First-principles data

tetragonal UAu2Si2 [P4/nmm, tetragonal] / rVV10 (remark: not the ground state) / magnetic moment 0.52 μB per atom
NbMo2CrN2 [P4mm], +2% biaxial strain in the (001) plane / r²SCAN-L / magnetic moment 0.33 μB per atom
hexagonal Na3Eu3Sb2Bi [P-62m, hexagonal] / DFT-PBEsol / magnetic moment 2.33 μB per atom
monoclinic BaAg2IrF8 [P2/m, monoclinic] / optPBE-vdW / magnetic moment 0.08 μB per atom
orthorhombic Co4Ni5Pt [Amm2, orthorhombic] / DFT-PBEsol / magnetic moment 1.03 μB per atom
cubic CrCu7 [Fm-3m, cubic] / MVS / magnetic moment 0.53 μB per atom
K2NaUI6 [Fm-3m] / CAM-B3LYP / magnetic moment 0.30 μB per atom
trigonal CrVTiN3 [P3m1, trigonal] / SOGGA11 (remark: not the ground state) / magnetic moment 0.36 μB per atom
Rb2VBr5 [I4mm], -0.8% uniaxial strain along [001] / WC / magnetic moment 0.25 μB per atom
cubic WIrCoCu [F-43m, cubic] / DFT (LDA) (remark: doubtful) / magnetic moment 0.21 μB per atom
cubic MnRuZnGa [F-43m, cubic], ↑↑↓↓ spin order / WC / magnetic moment 0.00 μB per atom
orthorhombic FeCo10Ni [Pmm2, orthorhombic], under an applied pressure of 5 GPa / DFT-r2SCAN / magnetic moment 1.70 μB per atom